Task: estimate the mBEEF result for Ti3Si (space group Pmmn).
Answer: calculated band gap 0.00 eV